Calculated properties

r²SCAN+U gives FePt2SbO8 (space group Imm2) a site magnetic moment (max.) of 3.98 μ_B, a μ_0M_s of 0.00 T and an E(lowest non-FM order) − E(FM) of -18 meV per magnetic atom. r²SCAN predicts that the rubidium manganese nitride RbMnN2 (space group No. 64) has a site magnetic moment (max.) of 1.00 μ_B, a μ_0M_s of 0.00 T, an absolute spin polarisation at the Fermi level of 0.00 % and an E(lowest non-FM order) − E(FM) of -11 meV per magnetic atom. r²SCAN gives Mg2TiVWN5 (space group P63mc) a site magnetic moment (max.) of 0.91 μ_B, a μ_0M_s of 0.00 T, an absolute spin polarisation at the Fermi level of 0.00 % and an E(lowest non-FM order) − E(FM) of -64 meV per magnetic atom. r²SCAN gives LuVSe2 (space group R-3m) a site magnetic moment (max.) of 2.46 μ_B, a μ_0M_s of 0.35 T, an absolute spin polarisation at the Fermi level of 31 % and an E(lowest non-FM order) − E(FM) of 67 meV per magnetic atom. r²SCAN predicts that A15 SnNb3 (remark: the magnetic order is undecided) has a site magnetic moment (max.) of 0.10 μ_B, a μ_0M_s of 0.08 T, an absolute spin polarisation at the Fermi level of 19 % and an E(lowest non-FM order) − E(FM) of 2 meV per magnetic atom. r²SCAN predicts that Cu2Sb-type AlMnGe has a site magnetic moment (max.) of 2.56 μ_B, a μ_0M_s of 0.62 T, an absolute spin polarisation at the Fermi level of 45 % and an E(lowest non-FM order) − E(FM) of 24 meV per magnetic atom. Measurements on AlMnGe (P4/nmm) find an ordered moment of 1.7 μB (Cu2Sb type, for Mn, M(I) site) and a saturation magnetisation of 0.369 T (tetragonal, single crystal, 298 K, magnetization curves). r²SCAN gives CuZnTiO4 (space group Imma) a site magnetic moment (max.) of 0.66 μ_B, a μ_0M_s of 0.00 T and an E(lowest non-FM order) − E(FM) of -1 meV per magnetic atom. r²SCAN+U predicts that LaMoO4 (space group C2/c) has a site magnetic moment (max.) of 0.48 μ_B, a μ_0M_s of 0.00 T and an E(lowest non-FM order) − E(FM) of -2 meV per magnetic atom. r²SCAN gives NiCu3SiS5 (space group No. 1) a site magnetic moment (max.) of 1.20 μ_B, a μ_0M_s of 0.00 T, an absolute spin polarisation at the Fermi level of 0.00 % and an E(lowest non-FM order) − E(FM) of -28 meV per magnetic atom. r²SCAN+U gives the manganese platinum oxide MnPtO4 (space group No. 14) a site magnetic moment (max.) of 2.63 μ_B, a μ_0M_s of 0.00 T and an E(lowest non-FM order) − E(FM) of -12 meV per magnetic atom. r²SCAN predicts that HoLuTcH6 (space group F-43m) (remark: 4f moments left out; the magnetic order is undecided) has a site magnetic moment (max.) of 0.12 μ_B, a μ_0M_s of 0.09 T, an absolute spin polarisation at the Fermi level of 34 % and an E(lowest non-FM order) − E(FM) of 3.5 meV per magnetic atom. r²SCAN gives the magnesium niobium oxide MgNbO3 (space group No. 148) a site magnetic moment (max.) of 0.40 μ_B, a μ_0M_s of 0.00 T and an E(lowest non-FM order) − E(FM) of -15 meV per magnetic atom. r²SCAN predicts that intermetallic MnPtGa (space group No. 216) has a site magnetic moment (max.) of 3.99 μ_B, a μ_0M_s of 0.00 T, an absolute spin polarisation at the Fermi level of 0.00 % and an E(lowest non-FM order) − E(FM) of -134 meV per magnetic atom. Experiment gives it a saturation moment per atom of 1.06 μB (C1_b half-Heusler). r²SCAN+U predicts that the hafnium vanadium oxide HfVO3 (space group No. 62) has a site magnetic moment (max.) of 2.10 μ_B, a μ_0M_s of 0.00 T and an E(lowest non-FM order) − E(FM) of -4 meV per magnetic atom. revTPSS predicts that the molybdenum manganese gallium nitride Mo3Mn2GaN (space group No. 227) (remark: the magnetic order is undecided) has a site magnetic moment (max.) of 1.70 μ_B, a μ_0M_s of 0.46 T and an absolute spin polarisation at the Fermi level of 20 %. r²SCAN gives intermetallic Li3Mn3Sn2 (space group No. 224) a site magnetic moment (max.) of 4.06 μ_B, a μ_0M_s of 0.35 T, an absolute spin polarisation at the Fermi level of 48 % and an E(lowest non-FM order) − E(FM) of -55 meV per magnetic atom.